Simulation summary

Rb2BO2(OH) in Pnma, No. 62 by r2SCAN => unsigned quadrupole coupling constant (QCC) of B 2.43 MHz, highest pure quadrupole resonance frequency of boron 1.32 MHz